DFT results

[AM05] Mn₂Al₃ (I4/mmm): net magnetization = 0.6 μB/atom
[DFT-r2SCAN] NbNiCo₄ (F4̄3m): net magnetization = 1.0 μB/atom
[DFT-PBEsol] HfVSi₂O₇ (C2), at 1.5 GPa: net magnetization = 0.3 μB/atom
[HISS] RuTiAl (I4mm): net magnetization = 0.3 μB/atom
[DFT-HSE06] rhombohedral FeF₃ (R3̄c) (remark: not the ground state): net magnetization = 1.2 μB/atom
[DFT-HSE06] NiSnO₂ (P6₃/mmc) (remark: not the ground state): net magnetization = 0.5 μB/atom
[vdW-DF2] NiWO4 (P2/c) (remark: not the ground state): net magnetization = 0.3 μB/atom
[AM05+U] Cu₂NiSiO₄ (P2/m): net magnetization = 0.2 μB/atom
[HSE12s] FeCo₂PdN (P4/mmm): net magnetization = 1.4 μB/atom
[r2SCAN+rVV10] Fe₅Ga (Cmmm), +1.6% biaxial strain in the (001) plane, other dimensions held: net magnetization = 2.2 μB/atom
[DFT-HSE06] BaLaV₂O₅ (P4/mmm): net magnetization = 0.6 μB/atom
[DFT-HSE06] rhombohedral LaFeO₃ (R3̄c), -3% uniaxial strain along [0001]: net magnetization = 1.0 μB/atom [experiment: unstrained LaFeO3 (orthorhombic perovskite, Pnma): saturation moment per atom = 0.0088 μB (single crystal, in a saturating field, weak ferromagnetic moment of canted antiferromagnet)]
[PBEsol+SOC] Fe2Pd (Cmmm): net magnetization = 1.9 μB/atom
[DFT-HSE06] MnRh₂Ga (Fm3̄m), +0.75% uniaxial strain along [001]: net magnetization = 1.2 μB/atom
[LDA (VWN)] CmNi₂ (Fd3̄m): net magnetization = 0.0 μB/atom
[DFT-r2SCAN] TiNb₂Mn₃ (P4/mmm): net magnetization = 0.1 μB/atom